amorphous In-Ga-Zn-O (In:Ga:Zn = 1:2:1), Ga atom (bonded to 4 O; 3.81 Å from the defect) at an O vacancy holding one H (charge -1; as H on metal; the missing O was bonded to 2 In, 1 Ga and 1 Zn; nearest metals Zn at 1.9 Å, In at 2.3 Å, In at 2.3 Å, Ga at 2.5 Å and In at 3.4 Å) by r2SCAN (remark: not checked against measurements; a learned potential made the glass; it may ionize in a larger cell; metals trap two of the electrons, and in HSE06 such forms are almost never as stable as charge +1; without the cell's charged background, about 0.2 eV higher per unit of positive charge; with the core hole its sign may differ) → ΔE<sub>B</sub>(Ga 1s, initial state) with respect to the pristine-film Ga average -0.56 eV, Ga 1s binding energy shift without final-state effects, relative to the same atom in the absence of the defect -0.36 eV
O interstitial near the amorphous HfO<sub>2</sub>/amorphous In<sub>2</sub>O<sub>3</sub> interface, 1.4 Å into the amorphous In2O3 from interface 1, bonded to 2 In + 1 O at charge +2, bonded to 4 In at charge -2, Fermi level at the VBM of amorphous In2O3, against O2 molecules by HSE06 (remark: one site in one model; not checked against measurements) → E<sub>form</sub>(q = 0) 0.77 eV
amorphous Ga-Zn oxide (Ga:Zn = 1:1), Zn atom (bonded to 4 O; to 5 O without the defect; 2.61 Å from the defect) at an O vacancy (charge +2; the missing O was bonded to 2 Ga and 2 Zn; nearest metals Ga at 1.8 Å, Ga at 2.0 Å, Zn at 2.1 Å, Zn at 2.6 Å and Zn at 3.4 Å) by r2SCAN (remark: such values missed their lab check; a learned potential made the glass) → C_Q(⁶⁷Zn) 22.2 MHz, quadrupolar asymmetry 0.44
diamond (carbon), S-H pair (S<sub>C</sub>–H<sub>i</sub>), charge -1, Cs symmetry, atom: the defect's H, with 1 S as neighbours by r2SCAN → on-site force constant along the stiffest axis (all other atoms fixed) 35.2 eV/Å², middle eigenvalue of the on-site force-constant matrix with all other atoms held fixed 14.4 eV/Å², on-site force constant along the softest direction (all other atoms fixed) 10.2 eV/Å², E<sub>ZP</sub>(H) − E<sub>ZP</sub>(D) in the harmonic approximation 121 meV
HfN (hafnium mononitride) (Fm-3m), in tension along [110], other stresses relaxed by r2SCAN (remark: past the first instability in r2SCAN) → minimum Hf–N distance at maximum stress among atoms that are neighbors in the unstrained crystal 2.13 Å, max. Hf-N interatomic distance at max. stress (zero-strain neighbor list) 2.63 Å
CuAu-I ordered In<sub>0.5</sub>Ga<sub>0.5</sub>As, Te-vacancy pair (Te<sub>As</sub>–V<sub>As</sub>), In and Ga in alternate (001) planes (the real alloy is mostly random), charge 0 by r2SCAN → Bader effective charge of an individual Ga atom at a distance of 4.0 Å from the defect center 0.66 e, Bader effective charge of an individual As atom at a distance of 4.5 Å from the defect center -0.69 e, Bader effective charge of an individual In atom at a distance of 4.6 Å from the defect center 0.69 e, Bader effective charge of an individual In atom at a distance of 4.7 Å from the defect center 0.71 e, Bader effective charge of an individual Ga atom at a distance of 4.7 Å from the defect center 0.65 e, Bader effective charge of an individual As atom at a distance of 4.9 Å from the defect center -0.70 e
amorphous-phase MgAl<sub>2</sub>O<sub>4</sub>, reaction Mg-O + HF → Mg-F + H-O of one molecule with one Mg-O bond, at one 2.09 Å bond picked as typical, with the attacked Mg bonded to 4 O, and the leaving O to 2 Al and 2 Mg at angles of 84°, 102° and 129° to the bond by r²SCAN+rVV10 (remark: this method missed its lab check on reaction energies; a learned potential made the glass; other bonds change too; the search is unsure in glasses with a metal; the molecule falls apart with no barrier) → E(product) − E(empty glass) − E(free molecule) -0.94 eV
bare AlN(10-10), ordered monolayer of the amine C4H11N (R-NH2 → RNH2*, R = butyl), 2.59 molecules per nm², 2 per cell by optB88-vdW on rev-vdW-DF2 geometries (remark: not checked against measurements; protons moved, so the layer isn't quite the equation's product) → reaction energy per molecule relative to the uncoated surface and gas-phase molecules (negative = favorable) -3.08 eV
InGaZnO4 (P2/m), Tc on Ga's site, Ga and Zn ordered in rows, charge 0, spin 2, about Cs symmetry, nucleus: Ga with 5 O at 1.91 to 2.02 Å, 3.15 Å from the atom with the most spin by HSE06 (remark: the isotropic part lacks core polarization) → ⁶⁹Ga principal hyperfine coupling constant (smallest in magnitude) 22.7 MHz, gallium-69 hyperfine parameter along the principal axis of second-strongest coupling 22.7 MHz, largest-magnitude principal value of the ⁶⁹Ga hyperfine tensor 25.5 MHz
diffusion of the pair of substitutional Mg and a vacancy on Ni sites along the Σ5 (310)[001] symmetric tilt grain boundary in CsCl-type NiAl by r2SCAN (remark: not checked against measurements; a lower path may exist) → migration barrier along [001] 2.23 eV
Ru(0001) with no preadsorbed species, band of the bend of CH bonded to two C and Ru (mixed with the C-C stretch of CH bonded to two C and Ru; the highest in wavenumber of 6 such; 2 modes per cell) at the reacting site before the step C5H5* + H* → CpH (earlier: CpH dissociates at a bond to H), 1.0 nm² cell by r²SCAN+rVV10 (remark: not checked against measurements) → integrated IR absorption intensity per cell, polarised along the surface normal 0.1 km/mol
amorphous Al2O3 between W(110) electrodes, W atom (bonded to 1 O at 2.16 Å, 8 W at 2.62 to 3.22 Å and 1 Al at 3.06 Å; in the electrode's outer plane) in a stack by r²SCAN ΔSCF (remark: atoms' shifts narrowly missed their lab check; one small model of the interface; the stack has a lower, rebuilt form) → W 4f7/2 core-electron binding energy (CEBE) from the Fermi level, with one-line calibration to experiment 31.16 eV, W 4f core-level shift relative to the mean binding energy inside the electrode 0.06 eV
polar Pca2₁ HfO<sub>2</sub> containing La on 6.25% of cation sites together with compensating O-site vacancies on 1.56% of O sites, clamped to the polar phase's (111) plane at -3% biaxial strain, in its own lowest orientation, one quasi-random Hf30La2O63 cell by LDA (remark: not checked against measurements) → relative energy with respect to the ferroelectric Pca2_1 film -1.4 meV per formula unit
aqueous conversion of [TiF2(OH)3(H2O)]²⁻ (octahedral, doublet) to [TiF2(OH)3]²⁻ (trigonal bipyramidal, doublet), balanced by liquid water by ωB97M-V/SMD//B3LYP-D4 with no outer waters (remark: not checked against measurements) → ΔG° at 25 °C -15.7 kJ mol⁻¹
(101)-oriented alpha-cristobalite SiO<sub>2</sub> with 4.9 Q3 Si-OH surface sites per nm², band of the bend of OH bonded to Hf and Si (mixed with the Si-O stretch of OH bonded to Si; bend of OH bonded to Si; the higher in wavenumber of 2 such; 2 modes per cell) at the reacting site before the step Hf-O-H* + SiCl4 → Hf-O-SiCl3* + HCl (earlier: HfCl4 binds at O-H and loses Cl as HCl, then H2O replaces the grafted group's Cl with OH, releasing HCl (three times)), 1.6 nm² cell by r²SCAN+rVV10 (remark: such values missed their lab check in r2SCAN+rVV10) → harmonic freq. (intensity-weighted avg.) 1004 cm⁻¹
a-GaZnO (Ga:Zn = 2:1), O atom (bonded to 2 Ga and 1 Zn at 1.83 to 2.10 Å), defect-free, quenched sample 6 by r2SCAN (remark: such values missed their lab check; a learned potential made the glass) → nuclear quadrupole coupling constant C_Q of ¹⁷O 5.01 MHz, quadrupolar asymmetry 0.74